Simulation summary

Calculations on ullmannite-type BiIrTe with PET-MAD-S 1.6 (machine-learned potential) yield a formation energy of -0.30 eV per atom.

Calculations on Cs2SrSnGeSe4 in Cm with revTPSS (remark: doubtful: it includes the strain energy of another functional's geometry) yield a formation energy of -1.13 eV per atom.

Calculations on Cu6AsPS4Se4 in Amm2 with PBEsol yield a formation energy of -0.19 eV per atom.

With HSE06, we obtain for ordered Mg₀.₅Zn₀.₅Se₀.₇₅Te₀.₂₅ in Cm a formation energy of -1.04 eV per atom.

Calculations on PtSiS in Pca2₁ with PET-OMAD-S (machine-learned potential) yield a formation energy of -0.82 eV per atom.

With r²SCAN+D3(BJ), we obtain for Li₂SeI₆ in R3̄ a formation energy of -0.85 eV per atom.

Calculations on ordered Zr₁.₅Ti₀.₅Ni₂InSb in C2 with PET-OMat-S (machine-learned potential) yield a formation energy of -0.56 eV per atom.

Calculations on Pt₃Ti₃Sc₂Y in Amm2 with r²SCAN+D3(BJ) yield a formation energy of -0.92 eV per atom.